Relaxed structures from a DFT study of interstitial Li at the threading edge (a-type) dislocation in SiC (P63mc)

They can include metastable forms and reference structures, such as a clean host or a free molecule. Learned potentials proposed many of the starting structures, and made any amorphous part.

The defect in the dipole's cell (C240LiSi240, charge -1), relaxed in r2SCAN:
481
Lattice="13.9724 -16.1839 0.0157 16.7774 16.1839 -0.0009 0 0 10.0766" pbc="T T T"
Si 3.007 -3.276 0.006
Si 8.898 -3.332 0.011
Si 11.846 -3.196 0.013
Si 14.892 -3.139 0.016
Si 18.032 -3.035 0.024
Si 9.935 -0.521 0.011
Si 12.946 -0.441 0.016
Si 16.002 -0.378 0.035
Si 4.053 2.113 0.01
Si 7.644 2.103 0.025
Si 10.841 2.246 0.009
Si 13.923 2.312 0.012
Si 16.922 2.382 0.014
Si 9.005 4.92 0.003
Si 12.124 4.999 0.005
Si 15.18 5.046 0.007
Si 18.181 5.112 0.006
Si 21.185 5.177 0.008
Si 16.617 7.725 0.004
Si 19.651 7.713 0.004
Si 4.802 -0.776 0.078
Si 7.104 -0.803 0.113
Si 19.154 -0.252 0.137
C 22.63 2.489 1.838
C 19.723 2.568 1.845
C 14.856 -13.963 1.896
C 10.436 -11.25 1.882
C 13.502 -11.272 1.894
C 16.633 -11.306 1.906
C 8.999 -8.596 1.881
C 12.039 -8.604 1.891
C 15.118 -8.584 1.9
C 18.236 -8.553 1.906
C 21.332 -8.53 1.909
C 7.481 -6.015 1.877
C 10.5 -5.963 1.888
C 13.526 -5.903 1.898
C 16.615 -5.837 1.902
C 22.904 -5.752 1.901
C 19.765 -5.704 1.911
C 5.954 -3.479 1.85
C 8.899 -3.364 1.887
C 3.023 -3.271 1.888
C 11.842 -3.223 1.902
C 14.872 -3.163 1.909
C 24.637 -3.083 1.9
C 18.003 -3.039 1.923
C 21.421 -2.923 1.875
C 7.281 -0.757 1.94
C 4.671 -0.686 1.927
C 1.842 -0.494 1.873
C 10.014 -0.542 1.89
C 12.939 -0.452 1.899
C 15.925 -0.392 1.914
C 26.585 -0.412 1.887
C 29.613 -0.444 1.892
C 23.58 -0.313 1.854
C 4.113 2.098 1.896
C 7.502 2.061 1.907
C 10.765 2.219 1.9
C 13.866 2.302 1.896
C 25.518 2.309 1.867
C 28.531 2.253 1.884
C 16.836 2.407 1.887
C 5.819 4.823 1.893
C 8.973 4.892 1.903
C 12.097 4.977 1.897
C 15.151 5.039 1.892
C 24.201 5.026 1.87
C 18.152 5.103 1.882
C 21.184 5.12 1.879
C 22.723 7.639 1.876
C 10.469 7.674 1.893
C 13.562 7.698 1.89
C 16.61 7.714 1.886
C 19.651 7.682 1.881
C 21.199 10.208 1.875
C 18.179 10.323 1.884
C 12.061 10.383 1.886
C 15.141 10.373 1.886
C 16.824 13.028 1.886
C 13.777 13.059 1.884
C 18.888 -0.138 1.973
Si 13.223 -14.859 2.521
Si 11.927 -12.16 2.519
Si 15.024 -12.18 2.52
Si 10.501 -9.493 2.52
Si 13.568 -9.491 2.524
Si 16.674 -9.484 2.525
Si 19.79 -9.498 2.526
Si 8.999 -6.864 2.523
Si 5.946 -6.83 2.522
Si 12.028 -6.837 2.525
Si 15.094 -6.78 2.527
Si 18.217 -6.693 2.528
Si 21.328 -6.662 2.529
Si 4.447 -4.259 2.516
Si 7.45 -4.301 2.517
Si 10.414 -4.213 2.525
Si 13.403 -4.117 2.53
Si 16.503 -4.026 2.536
Si 26.149 -4.012 2.53
Si 22.977 -3.922 2.54
Si 19.728 -3.803 2.542
Si 5.968 -1.78 2.513
Si 8.713 -1.618 2.525
Si 3.19 -1.51 2.533
Si 11.549 -1.436 2.528
Si 14.521 -1.372 2.533
Si 24.982 -1.306 2.523
Si 28.034 -1.348 2.524
Si 22.036 -1.182 2.547
Si 5.726 0.967 2.47
Si 9.279 1.182 2.51
Si 2.379 1.255 2.502
Si 12.426 1.323 2.523
Si 15.459 1.392 2.53
Si 23.964 1.449 2.506
Si 26.945 1.357 2.516
Si 18.379 1.541 2.523
Si 4.213 3.917 2.5
Si 7.418 3.901 2.502
Si 10.587 4.023 2.515
Si 13.676 4.09 2.523
Si 25.656 4.072 2.512
Si 16.691 4.16 2.525
Si 22.665 4.208 2.521
Si 19.679 4.264 2.526
Si 8.926 6.731 2.517
Si 12.033 6.779 2.52
Si 15.098 6.808 2.523
Si 18.127 6.833 2.523
Si 21.182 6.83 2.523
Si 24.235 6.755 2.518
Si 19.665 9.404 2.522
Si 10.481 9.496 2.516
Si 13.589 9.481 2.518
Si 16.641 9.465 2.521
Si 15.264 12.143 2.517
Si 18.27 12.071 2.521
Si 17.075 14.802 2.513
Si 17.599 -1.243 2.558
Si 21.156 1.698 2.557
Li 20.419 -0.173 3.647
C 5.95 -1.868 4.329
C 22.032 -1.296 4.335
C 21.108 1.703 4.337
C 13.268 -14.865 4.421
C 11.947 -12.169 4.415
C 15.04 -12.185 4.421
C 10.508 -9.503 4.412
C 13.574 -9.499 4.42
C 16.678 -9.489 4.428
C 19.791 -9.514 4.435
C 9 -6.875 4.406
C 12.025 -6.851 4.417
C 5.943 -6.838 4.402
C 15.087 -6.791 4.428
C 18.215 -6.705 4.435
C 21.326 -6.679 4.437
C 4.441 -4.286 4.388
C 7.45 -4.331 4.393
C 10.408 -4.24 4.408
C 13.377 -4.136 4.425
C 16.475 -4.046 4.439
C 22.994 -3.973 4.448
C 26.174 -4.019 4.43
C 19.728 -3.804 4.443
C 8.739 -1.698 4.404
C 3.233 -1.532 4.407
C 11.502 -1.465 4.422
C 14.452 -1.398 4.428
C 28.08 -1.36 4.419
C 17.464 -1.298 4.447
C 25.014 -1.307 4.414
C 5.66 1.052 4.416
C 9.247 1.179 4.427
C 2.414 1.258 4.414
C 12.364 1.312 4.429
C 26.984 1.347 4.41
C 15.385 1.375 4.433
C 23.981 1.42 4.391
C 18.277 1.584 4.428
C 4.215 3.925 4.41
C 7.408 3.872 4.417
C 10.571 4.011 4.42
C 13.652 4.075 4.423
C 25.668 4.058 4.406
C 16.66 4.162 4.422
C 22.672 4.207 4.397
C 19.65 4.276 4.405
C 8.92 6.715 4.42
C 12.029 6.765 4.42
C 15.09 6.804 4.417
C 18.117 6.835 4.407
C 21.177 6.829 4.4
C 24.238 6.754 4.403
C 19.663 9.396 4.4
C 10.491 9.474 4.42
C 13.597 9.475 4.415
C 16.646 9.462 4.409
C 15.289 12.134 4.409
C 18.288 12.062 4.401
C 17.124 14.787 4.409
Si 14.881 -13.97 5.043
Si 10.441 -11.265 5.038
Si 13.512 -11.282 5.04
Si 16.637 -11.311 5.038
Si 8.998 -8.608 5.041
Si 12.039 -8.616 5.042
Si 15.117 -8.592 5.044
Si 18.236 -8.562 5.045
Si 21.33 -8.54 5.047
Si 7.477 -6.036 5.042
Si 10.493 -5.982 5.045
Si 13.515 -5.915 5.046
Si 16.605 -5.846 5.049
Si 22.917 -5.771 5.049
Si 19.76 -5.711 5.042
Si 5.949 -3.525 5.047
Si 3.047 -3.287 5.035
Si 11.812 -3.24 5.047
Si 24.654 -3.08 5.039
Si 21.452 -2.909 5.04
Si 4.785 -0.704 5.002
Si 29.665 -0.454 5.049
Si 26.616 -0.425 5.037
Si 23.517 -0.346 5.004
Si 7.493 2.019 5.041
Si 4.11 2.111 5.021
Si 10.739 2.211 5.045
Si 28.555 2.24 5.04
Si 25.519 2.285 5.032
Si 22.582 2.444 5.009
Si 19.71 2.534 5.036
Si 5.818 4.811 5.031
Si 8.964 4.871 5.03
Si 12.087 4.963 5.04
Si 15.135 5.031 5.047
Si 24.199 5.013 5.035
Si 18.14 5.098 5.045
Si 21.174 5.099 5.029
Si 22.718 7.626 5.038
Si 10.472 7.66 5.035
Si 13.562 7.691 5.04
Si 16.61 7.708 5.041
Si 19.648 7.672 5.039
Si 21.196 10.192 5.04
Si 18.188 10.316 5.037
Si 12.072 10.379 5.035
Si 15.154 10.368 5.037
Si 16.854 13.019 5.035
Si 13.807 13.056 5.03
Si 8.888 -3.422 5.05
Si 14.837 -3.171 5.05
Si 17.968 -3.043 5.059
Si 7.256 -1.019 5.099
Si 9.944 -0.56 5.068
Si 1.916 -0.505 5.055
Si 12.873 -0.468 5.057
Si 15.846 -0.4 5.066
Si 18.696 -0.108 5.114
Si 13.826 2.284 5.054
Si 16.778 2.404 5.07
C 14.87 -13.965 6.938
C 13.506 -11.269 6.93
C 16.629 -11.303 6.934
C 10.441 -11.248 6.923
C 9.005 -8.582 6.921
C 12.039 -8.596 6.929
C 15.116 -8.583 6.937
C 18.234 -8.567 6.944
C 21.331 -8.54 6.946
C 7.483 -6.002 6.917
C 10.492 -5.947 6.926
C 13.518 -5.896 6.937
C 16.611 -5.843 6.947
C 19.751 -5.728 6.944
C 22.884 -5.735 6.95
C 5.95 -3.501 6.909
C 8.865 -3.351 6.917
C 3.04 -3.284 6.904
C 11.807 -3.217 6.931
C 14.851 -3.161 6.942
C 24.608 -3.063 6.938
C 5.127 -0.786 6.876
C 6.764 -0.808 6.891
C 2.039 -0.509 6.937
C 9.791 -0.546 6.946
C 12.847 -0.46 6.943
C 29.688 -0.45 6.937
C 26.613 -0.418 6.927
C 23.559 -0.335 6.896
C 4.109 2.116 6.925
C 7.577 2.093 6.938
C 10.782 2.234 6.941
C 28.547 2.249 6.928
C 13.858 2.299 6.945
C 25.522 2.302 6.916
C 22.623 2.534 6.882
C 19.732 2.569 6.908
C 5.828 4.803 6.932
C 8.988 4.906 6.926
C 12.102 4.988 6.933
C 15.155 5.035 6.935
C 24.207 5.05 6.913
C 18.152 5.114 6.923
C 21.179 5.164 6.9
C 10.468 7.685 6.931
C 13.564 7.706 6.93
C 16.611 7.723 6.924
C 19.646 7.703 6.915
C 22.723 7.664 6.914
C 21.196 10.218 6.913
C 18.183 10.333 6.917
C 12.057 10.397 6.929
C 15.148 10.384 6.925
C 16.85 13.031 6.918
C 13.786 13.066 6.92
C 17.992 -3.064 6.956
C 21.318 -2.857 6.95
C 15.873 -0.402 6.953
C 18.867 -0.299 6.956
C 16.844 2.366 6.954
Si 4.576 -2.495 7.546
Si 25.163 0.537 7.546
Si 22.316 0.833 7.527
Si 24.122 3.314 7.544
Si 21.189 3.465 7.546
Si 16.524 -13.106 7.567
Si 13.359 -13.047 7.562
Si 11.989 -10.369 7.56
Si 15.083 -10.385 7.563
Si 18.228 -10.422 7.566
Si 8.962 -10.32 7.559
Si 7.487 -7.719 7.562
Si 10.519 -7.705 7.563
Si 13.565 -7.687 7.564
Si 16.66 -7.662 7.567
Si 19.776 -7.596 7.565
Si 22.876 -7.581 7.571
Si 5.955 -5.186 7.564
Si 8.959 -5.097 7.568
Si 11.964 -5.002 7.565
Si 15.02 -4.959 7.568
Si 18.132 -4.874 7.569
Si 24.491 -4.86 7.563
Si 21.314 -4.758 7.56
Si 7.337 -2.546 7.571
Si 10.239 -2.328 7.568
Si 13.247 -2.25 7.569
Si 16.317 -2.187 7.577
Si 26.26 -2.189 7.56
Si 23.08 -2.074 7.555
Si 19.492 -2.045 7.577
Si 3.756 0.342 7.566
Si 8.079 0.339 7.589
Si 0.565 0.447 7.557
Si 11.219 0.456 7.576
Si 14.272 0.519 7.582
Si 28.215 0.48 7.562
Si 17.267 0.599 7.612
Si 20.091 0.88 7.566
Si 5.837 2.932 7.569
Si 9.118 3.097 7.561
Si 12.269 3.196 7.568
Si 27.073 3.171 7.555
Si 15.308 3.259 7.58
Si 18.245 3.38 7.568
Si 7.385 5.783 7.554
Si 10.517 5.866 7.558
Si 13.609 5.919 7.563
Si 22.712 5.946 7.557
Si 16.638 5.97 7.565
Si 19.657 5.984 7.561
Si 21.188 8.503 7.559
Si 12.02 8.6 7.556
Si 15.097 8.612 7.559
Si 18.142 8.587 7.559
Si 19.727 11.155 7.557
Si 13.636 11.287 7.553
Si 16.705 11.261 7.555
Si 18.424 13.901 7.554
Si 15.384 13.961 7.55
C 8.955 -10.31 9.441
C 7.491 -7.701 9.441
C 5.959 -5.154 9.435
C 4.52 -2.48 9.429
C 7.395 -2.504 9.437
C 3.568 0.371 9.434
C 8.274 0.379 9.445
C 25.055 0.555 9.437
C 22.044 0.845 9.43
C 27.045 3.187 9.441
C 24.102 3.323 9.417
C 18.287 3.388 9.433
C 21.199 3.517 9.414
C 16.651 5.978 9.45
C 19.662 6.005 9.44
C 22.718 5.968 9.435
C 21.193 8.518 9.441
C 18.139 8.597 9.447
C 19.714 11.162 9.446
C 13.62 11.295 9.45
C 16.689 11.272 9.449
C 18.376 13.913 9.445
C 15.339 13.969 9.446
C 14.443 -15.722 9.456
C 16.497 -13.096 9.47
C 13.327 -13.035 9.457
C 11.98 -10.358 9.453
C 15.074 -10.377 9.464
C 18.228 -10.423 9.473
C 10.522 -7.694 9.451
C 13.568 -7.676 9.461
C 16.664 -7.657 9.469
C 19.775 -7.59 9.473
C 22.877 -7.579 9.473
C 8.976 -5.078 9.451
C 11.98 -4.985 9.461
C 15.037 -4.945 9.467
C 18.145 -4.864 9.475
C 24.48 -4.856 9.465
C 21.316 -4.769 9.466
C 10.29 -2.303 9.457
C 13.299 -2.233 9.466
C 16.374 -2.174 9.478
C 26.218 -2.183 9.461
C 19.57 -2.053 9.506
C 23.039 -2.081 9.461
C 11.327 0.48 9.456
C 14.368 0.538 9.469
C 28.141 0.492 9.453
C 17.423 0.618 9.488
C 20.406 0.875 9.454
C 5.841 2.892 9.467
C 9.149 3.114 9.469
C 12.308 3.214 9.464
C 15.35 3.278 9.461
C 7.386 5.784 9.461
C 10.527 5.876 9.461
C 13.622 5.931 9.457
C 12.018 8.607 9.455
C 15.095 8.62 9.452
Si 14.821 -13.959 10.082
Si 13.487 -11.261 10.08
Si 16.614 -11.297 10.085
Si 10.422 -11.238 10.075
Si 8.997 -8.576 10.079
Si 12.035 -8.588 10.08
Si 15.113 -8.574 10.083
Si 18.235 -8.56 10.084
Si 21.332 -8.53 10.087
Si 7.482 -5.981 10.082
Si 10.501 -5.939 10.083
Si 13.531 -5.882 10.084
Si 16.623 -5.827 10.085
Si 19.755 -5.724 10.087
Si 22.884 -5.729 10.08
Si 5.951 -3.438 10.065
Si 24.582 -3.049 10.081
Si 21.326 -2.902 10.068
Si 1.908 -0.497 10.067
Si 26.518 -0.402 10.077
Si 29.605 -0.439 10.083
Si 23.38 -0.287 10.071
Si 25.472 2.316 10.064
Si 28.498 2.258 10.076
Si 22.574 2.524 10.055
Si 19.81 2.559 10.07
Si 5.829 4.804 10.071
Si 24.188 5.046 10.071
Si 10.474 7.693 10.074
Si 13.569 7.714 10.077
Si 22.726 7.672 10.078
Si 21.2 10.237 10.079
Si 18.172 10.336 10.079
Si 12.047 10.407 10.07
Si 15.136 10.39 10.075
Si 16.814 13.042 10.076
Si 13.751 13.078 10.071

The defect in the dipole's cell (C240LiSi240, charge -1), relaxed in r2SCAN:
481
Lattice="13.9724 -16.1839 0.0157 16.7774 16.1839 -0.0009 0 0 10.0766" pbc="T T T"
Si 8.995 -8.58 0.009
Si 7.482 -5.984 0.007
Si 3.008 -3.277 0.007
Si 8.898 -3.333 0.01
Si 11.846 -3.198 0.008
Si 9.937 -0.521 0.006
Si 23.379 -0.296 0.04
Si 4.054 2.114 0.01
Si 7.645 2.104 0.021
Si 22.565 2.517 0.034
Si 19.817 2.552 0.027
Si 24.185 5.04 0.012
Si 18.185 5.108 0.011
Si 21.186 5.173 0.022
Si 16.62 7.722 0.003
Si 19.653 7.711 0.008
Si 22.726 7.669 0.008
Si 21.201 10.235 0.005
Si 18.173 10.335 0.003
Si 16.815 13.041 0.001
Si 4.803 -0.776 0.078
Si 7.105 -0.803 0.112
Si 19.134 -0.261 0.115
C 14.857 -13.964 1.898
C 10.433 -11.253 1.891
C 13.502 -11.273 1.897
C 16.634 -11.305 1.906
C 8.995 -8.604 1.887
C 12.037 -8.607 1.893
C 15.117 -8.585 1.899
C 18.236 -8.55 1.904
C 21.332 -8.524 1.906
C 7.48 -6.019 1.879
C 10.498 -5.967 1.889
C 13.525 -5.905 1.895
C 16.613 -5.839 1.896
C 19.762 -5.695 1.908
C 22.894 -5.724 1.902
C 5.954 -3.48 1.851
C 8.898 -3.367 1.886
C 3.024 -3.273 1.889
C 11.84 -3.225 1.897
C 14.869 -3.166 1.898
C 24.633 -3.076 1.905
C 17.993 -3.045 1.904
C 21.378 -2.841 1.897
C 7.282 -0.758 1.939
C 4.672 -0.687 1.927
C 1.844 -0.495 1.874
C 10.014 -0.543 1.885
C 12.935 -0.453 1.888
C 15.914 -0.394 1.886
C 26.581 -0.414 1.896
C 29.614 -0.445 1.896
C 23.559 -0.314 1.895
C 18.838 -0.14 1.927
C 4.114 2.098 1.896
C 7.503 2.062 1.903
C 10.765 2.219 1.892
C 13.863 2.301 1.883
C 25.517 2.308 1.882
C 28.531 2.251 1.891
C 16.83 2.403 1.864
C 22.583 2.448 1.894
C 19.76 2.513 1.878
C 5.82 4.825 1.891
C 8.973 4.896 1.899
C 12.096 4.98 1.891
C 15.151 5.038 1.884
C 24.189 5.01 1.887
C 18.166 5.084 1.885
C 21.183 5.109 1.89
C 22.721 7.633 1.883
C 10.466 7.684 1.89
C 13.562 7.699 1.887
C 16.615 7.706 1.886
C 19.653 7.677 1.884
C 21.2 10.205 1.878
C 18.18 10.32 1.885
C 12.06 10.387 1.886
C 15.143 10.37 1.886
C 16.825 13.026 1.888
C 13.777 13.058 1.888
Si 13.223 -14.86 2.525
Si 11.926 -12.162 2.525
Si 15.025 -12.18 2.522
Si 10.5 -9.496 2.525
Si 13.567 -9.492 2.525
Si 16.675 -9.483 2.524
Si 19.791 -9.493 2.523
Si 8.996 -6.87 2.525
Si 5.945 -6.835 2.525
Si 12.027 -6.84 2.525
Si 15.094 -6.781 2.524
Si 18.219 -6.689 2.524
Si 21.325 -6.649 2.526
Si 4.448 -4.261 2.517
Si 7.45 -4.303 2.517
Si 10.413 -4.216 2.523
Si 13.402 -4.12 2.524
Si 16.5 -4.029 2.523
Si 26.144 -4.008 2.532
Si 22.955 -3.87 2.537
Si 19.727 -3.781 2.534
Si 5.969 -1.781 2.512
Si 8.714 -1.62 2.522
Si 3.191 -1.511 2.534
Si 11.548 -1.438 2.52
Si 14.517 -1.375 2.514
Si 17.585 -1.255 2.516
Si 24.962 -1.302 2.527
Si 28.031 -1.348 2.528
Si 5.724 0.968 2.469
Si 9.278 1.182 2.504
Si 2.38 1.254 2.504
Si 12.424 1.323 2.512
Si 15.455 1.389 2.509
Si 23.959 1.446 2.52
Si 26.942 1.355 2.525
Si 18.37 1.535 2.496
Si 4.214 3.919 2.499
Si 7.419 3.902 2.499
Si 10.587 4.025 2.509
Si 13.675 4.091 2.514
Si 25.653 4.068 2.523
Si 16.692 4.155 2.512
Si 19.693 4.227 2.533
Si 22.65 4.173 2.536
Si 8.925 6.737 2.513
Si 24.229 6.743 2.526
Si 12.031 6.784 2.516
Si 15.099 6.807 2.519
Si 18.133 6.82 2.524
Si 21.181 6.82 2.53
Si 19.666 9.399 2.524
Si 10.474 9.512 2.514
Si 13.588 9.483 2.517
Si 16.643 9.461 2.521
Si 15.264 12.141 2.519
Si 18.271 12.069 2.522
Si 17.075 14.801 2.516
Si 21.836 -0.953 2.605
Si 21.132 1.458 2.604
C 5.952 -1.869 4.329
C 13.27 -14.865 4.425
C 11.947 -12.17 4.42
C 15.041 -12.184 4.423
C 10.507 -9.505 4.417
C 13.575 -9.499 4.421
C 16.679 -9.488 4.426
C 19.792 -9.512 4.432
C 8.999 -6.88 4.409
C 12.025 -6.852 4.416
C 5.943 -6.841 4.406
C 15.088 -6.79 4.424
C 18.217 -6.702 4.431
C 21.327 -6.675 4.434
C 4.443 -4.288 4.39
C 7.451 -4.333 4.394
C 10.409 -4.243 4.406
C 13.38 -4.136 4.419
C 16.481 -4.04 4.428
C 22.999 -3.97 4.445
C 26.176 -4.021 4.432
C 19.733 -3.801 4.438
C 8.743 -1.699 4.402
C 3.235 -1.532 4.408
C 11.507 -1.466 4.415
C 14.465 -1.399 4.411
C 28.085 -1.361 4.424
C 17.493 -1.294 4.406
C 22.014 -1.275 4.385
C 25.031 -1.317 4.42
C 5.661 1.052 4.415
C 9.249 1.179 4.422
C 2.415 1.258 4.416
C 12.366 1.311 4.418
C 26.986 1.347 4.421
C 15.387 1.376 4.415
C 23.986 1.419 4.41
C 18.275 1.604 4.395
C 21.092 1.618 4.433
C 4.216 3.926 4.409
C 7.409 3.873 4.413
C 10.571 4.011 4.414
C 13.652 4.076 4.414
C 25.668 4.056 4.417
C 16.661 4.163 4.41
C 22.665 4.191 4.414
C 19.656 4.271 4.411
C 8.92 6.717 4.417
C 24.235 6.745 4.412
C 12.029 6.767 4.416
C 15.091 6.804 4.413
C 18.119 6.83 4.408
C 21.178 6.824 4.408
C 19.664 9.393 4.402
C 10.491 9.477 4.419
C 13.598 9.474 4.414
C 16.648 9.459 4.409
C 15.291 12.133 4.41
C 18.29 12.061 4.402
C 17.127 14.786 4.411
Si 14.882 -13.97 5.046
Si 10.441 -11.266 5.045
Si 13.513 -11.282 5.043
Si 16.638 -11.31 5.038
Si 8.996 -8.613 5.046
Si 12.039 -8.617 5.044
Si 15.118 -8.591 5.042
Si 18.237 -8.559 5.042
Si 21.33 -8.536 5.043
Si 7.477 -6.038 5.044
Si 10.493 -5.985 5.045
Si 13.516 -5.915 5.043
Si 16.607 -5.843 5.043
Si 22.918 -5.767 5.045
Si 19.763 -5.706 5.037
Si 5.951 -3.526 5.048
Si 8.89 -3.423 5.049
Si 3.048 -3.288 5.036
Si 11.814 -3.242 5.042
Si 14.84 -3.172 5.039
Si 24.658 -3.083 5.043
Si 17.982 -3.042 5.042
Si 21.473 -2.913 5.031
Si 4.788 -0.704 5.002
Si 12.88 -0.469 5.045
Si 15.858 -0.395 5.041
Si 23.555 -0.356 5.004
Si 26.625 -0.426 5.044
Si 18.726 -0.078 4.963
Si 7.494 2.02 5.037
Si 4.111 2.112 5.02
Si 10.74 2.211 5.037
Si 28.556 2.239 5.046
Si 13.826 2.284 5.04
Si 25.52 2.284 5.046
Si 22.575 2.428 5.034
Si 19.714 2.537 5.044
Si 5.819 4.813 5.028
Si 8.964 4.873 5.026
Si 12.087 4.965 5.033
Si 15.136 5.032 5.039
Si 24.194 5.003 5.047
Si 18.143 5.094 5.043
Si 21.176 5.095 5.039
Si 22.718 7.623 5.045
Si 10.471 7.663 5.031
Si 13.563 7.692 5.036
Si 16.612 7.706 5.04
Si 19.65 7.669 5.042
Si 21.197 10.19 5.042
Si 18.189 10.314 5.038
Si 12.073 10.379 5.035
Si 15.155 10.367 5.037
Si 16.856 13.018 5.036
Si 13.809 13.055 5.033
Si 7.26 -1.02 5.097
Si 9.949 -0.561 5.063
Si 1.918 -0.505 5.057
Si 29.669 -0.455 5.053
Si 16.777 2.41 5.051
Li 21.068 -0.092 5.613
C 18.962 -0.295 6.841
C 14.872 -13.965 6.94
C 13.507 -11.269 6.933
C 16.63 -11.302 6.934
C 10.441 -11.248 6.931
C 9.005 -8.584 6.926
C 12.04 -8.597 6.931
C 15.117 -8.582 6.936
C 18.235 -8.565 6.941
C 21.332 -8.537 6.944
C 7.483 -6.004 6.919
C 10.492 -5.949 6.926
C 13.519 -5.896 6.933
C 16.612 -5.84 6.94
C 19.754 -5.724 6.941
C 22.885 -5.731 6.949
C 5.952 -3.502 6.909
C 8.866 -3.352 6.915
C 3.041 -3.284 6.906
C 11.809 -3.218 6.926
C 14.854 -3.16 6.931
C 17.996 -3.058 6.94
C 24.611 -3.061 6.943
C 21.328 -2.859 6.948
C 5.13 -0.786 6.876
C 6.767 -0.809 6.89
C 2.041 -0.509 6.939
C 9.796 -0.547 6.94
C 12.857 -0.462 6.931
C 29.69 -0.45 6.941
C 15.896 -0.405 6.924
C 26.615 -0.418 6.934
C 23.559 -0.329 6.909
C 4.11 2.117 6.924
C 7.58 2.094 6.935
C 10.785 2.234 6.933
C 28.549 2.249 6.935
C 13.862 2.299 6.931
C 25.523 2.304 6.933
C 16.851 2.375 6.933
C 22.628 2.544 6.91
C 19.73 2.585 6.923
C 5.829 4.805 6.93
C 8.99 4.907 6.922
C 12.103 4.989 6.926
C 15.157 5.037 6.927
C 24.207 5.049 6.926
C 18.153 5.117 6.923
C 21.18 5.166 6.911
C 10.469 7.687 6.928
C 13.565 7.706 6.927
C 16.612 7.724 6.923
C 19.647 7.703 6.918
C 22.724 7.663 6.921
C 21.197 10.217 6.916
C 18.184 10.332 6.918
C 12.058 10.398 6.929
C 15.149 10.383 6.925
C 16.852 13.031 6.92
C 13.788 13.066 6.923
Si 4.577 -2.496 7.547
Si 16.525 -13.106 7.568
Si 13.36 -13.047 7.566
Si 11.99 -10.369 7.565
Si 15.083 -10.385 7.563
Si 18.229 -10.42 7.564
Si 8.962 -10.32 7.568
Si 7.487 -7.72 7.566
Si 10.519 -7.706 7.566
Si 13.566 -7.687 7.564
Si 16.661 -7.661 7.563
Si 19.778 -7.593 7.563
Si 22.877 -7.576 7.569
Si 5.955 -5.187 7.566
Si 8.96 -5.099 7.569
Si 11.964 -5.003 7.563
Si 15.021 -4.958 7.562
Si 18.134 -4.872 7.561
Si 24.493 -4.858 7.566
Si 21.318 -4.754 7.565
Si 7.339 -2.547 7.57
Si 10.241 -2.329 7.564
Si 13.25 -2.252 7.56
Si 16.323 -2.189 7.561
Si 26.263 -2.189 7.566
Si 19.508 -2.057 7.551
Si 23.089 -2.075 7.57
Si 3.758 0.342 7.566
Si 8.082 0.34 7.585
Si 0.567 0.447 7.559
Si 11.224 0.456 7.568
Si 14.282 0.521 7.566
Si 25.17 0.539 7.563
Si 28.218 0.481 7.569
Si 17.286 0.61 7.553
Si 20.082 0.92 7.607
Si 22.351 0.861 7.587
Si 5.838 2.934 7.567
Si 9.119 3.099 7.556
Si 12.27 3.197 7.559
Si 27.075 3.171 7.566
Si 15.308 3.261 7.567
Si 24.127 3.318 7.571
Si 18.245 3.39 7.576
Si 21.192 3.473 7.568
Si 7.386 5.786 7.551
Si 10.517 5.869 7.553
Si 13.61 5.921 7.558
Si 22.714 5.947 7.568
Si 16.639 5.972 7.564
Si 19.658 5.986 7.566
Si 21.189 8.503 7.563
Si 12.021 8.601 7.555
Si 15.098 8.612 7.558
Si 18.143 8.587 7.56
Si 19.728 11.154 7.558
Si 13.637 11.288 7.554
Si 16.706 11.261 7.556
Si 18.425 13.9 7.556
Si 15.386 13.96 7.553
C 7.49 -7.703 9.446
C 5.96 -5.155 9.437
C 4.521 -2.481 9.43
C 7.396 -2.505 9.437
C 3.57 0.371 9.434
C 8.276 0.379 9.442
C 11.33 0.48 9.448
C 17.432 0.611 9.435
C 15.352 3.278 9.445
C 24.094 3.315 9.445
C 18.295 3.383 9.442
C 21.201 3.51 9.435
C 16.655 5.974 9.449
C 19.664 6.001 9.445
C 22.718 5.964 9.445
C 21.194 8.516 9.445
C 18.141 8.595 9.448
C 19.715 11.161 9.448
C 18.377 13.913 9.447
C 15.34 13.969 9.449
C 14.444 -15.722 9.458
C 16.498 -13.096 9.471
C 13.327 -13.036 9.461
C 11.979 -10.359 9.457
C 15.074 -10.377 9.465
C 18.229 -10.421 9.471
C 8.951 -10.315 9.451
C 10.52 -7.697 9.454
C 13.567 -7.677 9.46
C 16.664 -7.656 9.465
C 19.775 -7.585 9.471
C 22.876 -7.572 9.472
C 8.976 -5.08 9.451
C 11.979 -4.987 9.458
C 15.036 -4.946 9.46
C 18.143 -4.863 9.465
C 24.481 -4.853 9.467
C 21.314 -4.755 9.472
C 10.29 -2.304 9.454
C 13.298 -2.235 9.458
C 16.371 -2.177 9.461
C 26.219 -2.183 9.466
C 23.04 -2.079 9.473
C 19.562 -2.046 9.481
C 14.371 0.537 9.451
C 28.142 0.492 9.459
C 25.052 0.553 9.454
C 22.043 0.838 9.46
C 20.405 0.868 9.465
C 5.843 2.893 9.465
C 9.151 3.115 9.463
C 12.309 3.215 9.455
C 27.044 3.185 9.451
C 7.387 5.787 9.458
C 10.527 5.88 9.457
C 13.623 5.932 9.451
C 12.019 8.608 9.453
C 15.097 8.618 9.451
C 13.621 11.294 9.451
C 16.691 11.27 9.45
Si 14.822 -13.959 10.085
Si 13.487 -11.262 10.083
Si 16.615 -11.296 10.085
Si 10.421 -11.241 10.084
Si 12.035 -8.59 10.083
Si 15.113 -8.574 10.082
Si 18.236 -8.557 10.082
Si 21.332 -8.525 10.085
Si 10.5 -5.942 10.083
Si 13.53 -5.883 10.081
Si 16.623 -5.827 10.079
Si 19.756 -5.718 10.086
Si 22.881 -5.718 10.083
Si 5.951 -3.439 10.066
Si 14.89 -3.141 10.082
Si 18.029 -3.037 10.084
Si 24.581 -3.046 10.088
Si 21.319 -2.878 10.087
Si 1.909 -0.497 10.069
Si 12.948 -0.441 10.081
Si 16.004 -0.38 10.082
Si 26.518 -0.403 10.088
Si 29.606 -0.44 10.087
Si 10.841 2.247 10.078
Si 13.924 2.312 10.075
Si 25.471 2.313 10.082
Si 28.498 2.256 10.083
Si 16.921 2.378 10.07
Si 5.83 4.807 10.068
Si 9.006 4.922 10.076
Si 12.124 5.001 10.075
Si 15.181 5.045 10.076
Si 10.473 7.699 10.071
Si 13.569 7.715 10.074
Si 12.047 10.409 10.071
Si 15.137 10.389 10.076
Si 13.752 13.078 10.074
